According to DFT-r2SCAN, a Zn dopant on an As site ($\mathrm{Zn_{As}}$) in Cu$_{3}$AsS$_{4}$ (P-43m, #215) (1 in 8) has an a-axis lattice constant of 5.256 Å, a mean dopant-site bond length (CN = 4) of 2.325 Å and a relative change in volume per atom of -0.349 %.